According to rev-vdW-DF2, Co(iPr-dad)2 adsorbed on Co/Si-terminated CoSi(100) precovered with 15.4 Si per nm² (1.56 nm² cell, iPr-dad: 1,4-diisopropyl-1,4-diazabutadiene) (remark: the surface itself rearranges; an adsorbed state may be short-lived; the layer is metastable) has a d(Co_ads–Si_surf), shortest of 2.30 Å, a largest C-C bond length inside the adsorbate of 1.53 Å, a max. Co-N bond length (adsorbate) of 1.92 Å and a max. C-N bond length (adsorbate) of 1.49 Å.